DFT results

When ordered ZrBr1.5Cl2.5 in P1 is calculated with DFT-LDA (remark: doubtful: it includes the strain energy of another functional's geometry), the ZrCl4–ZrBr4 mixing energy (P2/c endmembers as reference) is 2.077 meV/atom.

When a (010)-oriented film of VNi2 (about 7 Å thick) is calculated with AM05, the E_vac − EF is 3.99 eV.

When neutral antisite vanadium on the hafnium sublattice in C15 HfV2 (24-atom cell, V-rich) is calculated with rSCAN (remark: doubtful: it includes the strain energy of another functional's geometry), the defect formation energy is 0.48 eV.

We ran BLYP on the point defect V_N[0] in TaMoN2 in P-3m1 (36-atom cell, from the pure elements) (remark: doubtful: it includes the strain energy of another functional's geometry) and found that its defect formation energy is 1.90 eV.

As measured, LuBi (Fm-3m) has a = 6.156 Å (NaCl type). When rock-salt LuBi in Fm-3m is calculated with GGA-PBE, the lattice parameter a is 6.218 Å, the theoretical density is 10.61 g/cc, the ⟨dNN⟩ is 3.109 Å and the minimum distance between any two atoms is 3.109 Å.

We ran RPBE on Nb4N5 in I4/m and found that its density of states within about 0.4 eV of the Fermi energy is 0.234 states/eV per atom.

We ran GGA-PBEsol on the (0001) surface of corundum V2O3 in R-3c (9.5 Å film) and found that its net spin moment is 0.54 μ_B/atom.

We ran GGA-PBEsol on the (110) facet of ordered CdS0.5Se0.5 in P4/mmm (11.0 Å film) and found that its ⟨dNN⟩ is 2.682 Å, its vertical distance between the film's topmost and bottommost nuclei is 8.740 Å and its minimum distance between any two atoms is 2.588 Å.

When TaSi2 (P6222) is measured, the work function is 4.71 eV (298 K). When the (0001) surface of C40 TaSi2 in P6422 (6.6 Å film) is calculated with GGA-PBE, the E_vac − EF is 4.20 eV.

When a (111) film of PdAu3 (about 9 Å thick, with Cd for the outermost Au) is calculated with DFT-LDA (remark: doubtful), the density of states within about 0.2 eV of the Fermi energy is 0.402 states/eV per atom.

We ran MACE-MPA-0 (machine-learned potential) on the (10-10) facet of C14 HfCr2 (4.3 Å film) and found that its surface energy per unit area is 2.26 J/m2.

In experiments on Al2Se3 (Cc), the band gap is 3.1 eV (α, monoclinic). We ran HSE06@PBE on Al2Se3 in Cc and found that its theoretical maximum gap around the Fermi energy is 2.865 eV and its theoretical energy of the lowest unoccupied state relative to the highest occupied state is 2.865 eV.

When the (010) facet of ordered In0.25Al0.75N in Cm (4.8 Å film) is calculated with PET-OMAD-S (machine-learned potential), the surface energy per unit area is 1.99 J/m2.

When the (010) facet of ZrGeO4 in Cmmm (13.4 Å film) is calculated with r²SCAN, the surface energy per unit area is 1.19 J/m2.

We ran GGA-PBEsol on the (001) facet of FeB-type TiSi (5.0 Å film) and found that its ⟨dNN⟩ is 2.459 Å, its vertical distance between the film's topmost and bottommost nuclei is 4.319 Å and its minimum distance between any two atoms is 2.377 Å.

We ran PET-OMAD-S+D3(BJ) (machine-learned potential) on an atomically thin sheet of ordered WTe0.75Se1.25 (remark: doubtful: the cell and its end members may not have kept one structure) and found that its ΔE_mix vs. isostructural 2D WTe2 and 2D WSe2 is 5.120 meV/atom.

When orthorhombic AgF2 is calculated with vdW-DF, the density of states within about 0.4 eV of the Fermi energy is 0.633 states/eV per atom.

We ran GGA-PBE on the (100) facet of In2AlAs2Sb in Imm2 (8.7 Å film) and found that its ionisation energy is 4.86 eV.

We ran GGA-PBE on ordered RuP0.5Sb0.5 in Pmn2_1 and found that its lattice parameter a is 3.141 Å, its unit-cell parameter b is 6.466 Å, its unit cell dimension c is 6.268 Å, its theoretical density is 9.257 g/cc, its ⟨dNN⟩ is 2.489 Å and its minimum distance between any two atoms is 2.399 Å.

When ZnGeO2 in Pm is calculated with GGA-PBEsol, the low-frequency dielectric constant is 14.5.

We ran GGA-PBEsol on the (11-20) surface of InAlN2 in P3m1 (5.0 Å film) and found that its conduction band minimum below the vacuum level is 4.53 eV.

When the (001) surface of ZnTa2O6 in C2 (11.7 Å film) is calculated with GGA-PBEsol, the ionisation energy is 6.05 eV.

When an atomically thin sheet of CdI2 in R3m (1 layer) is calculated with r²SCAN+rVV10 (remark: doubtful: it includes the strain energy of another functional's geometry), the ΔHf is -0.90 eV per atom.

When the (001) facet of ordered Sn0.5Si0.5 in Pmma (12.2 Å film, hydrogen-capped) is calculated with GGA-PBE, the conduction band minimum below the vacuum level is 4.36 eV.